PBEsol run on Ti3Te2Se [R32] (remark: without LO-TO splitting) finished: top zone-centre optical mode = 294 cm^-1
PBEsol run on ordered In0.8Al0.2P [Imm2] finished: mean atomic volume = 24.3 Å^3/atom
HSE06 run on CaZnIn [I4/mmm] (remark: doubtful: it includes the strain energy of another functional's geometry) finished: E_form = -0.29 eV/atom
MS-B86bl run on MgYSiGe2 [P3m1] finished: near-Fermi-level density of states (DOS, window half-width ≈ 0.2 eV) = 0.300 states/eV per atom
HSE06 run on Cs2CdCl2Br2 [I4/mmm] finished: E_form = -1.71 eV/atom
PET-OMat-S (machine-learned potential) run on Ga2AlSb3 [P6_3mc] finished: Tr(κL)/3 at room temperature = 19.57 W/mK, 300 K lattice thermal conductivity (LTC) transverse to the c axis = 20.50 W/mK, c-axis component of the lattice thermal conductivity tensor at room temperature = 17.71 W/mK, average κL at room temperature (isotopically pure) = 19.87 W/mK
PBEsol run on Cs2CaMgSb2 [P-4m2] finished: n∞ (orientational average) = 2.678
HSE06 run on ordered Ta0.75Nb0.25As [C2] (remark: doubtful: it includes the strain energy of another functional's geometry) finished: enthalpy of mixing ΔH_mix from the I41md end members NbAs and TaAs = -1.780 meV atom⁻¹
r2SCAN run on Nb2Ru5Ir [Amm2] finished: E_form = -0.24 eV/atom
LDA run on CaAg2Te2 [P-3m1] finished: lowest zone-center optical phonon frequency (negative if imaginary) = 46.47 cm^-1
HSEsol run on Pb4HgS3Se2 [I4mm] finished: near-Fermi-level density of states (DOS, window half-width ≈ 0.2 eV) = 0.030 states/eV per atom
r2SCAN-L run on Rh4Sn7Pb [P-43m] finished: enthalpy of mixing ΔH_mix from the Fm-3m end members RhSn2 and RhPb2 = 6.706 meV atom⁻¹